* tetragonal Pd$_{2}$Au (space group I4/mmm, no. 139): EAM (force field) (remark: without LO-TO splitting) maximum zone-center phonon frequency (no LO-TO splitting) 169 1/cm
* SiCl4 (space group I-43m): rev-vdW-DF2 (remark: doubtful: two programs disagree under rev-vdW-DF2) volume per atom 33 A^3/atom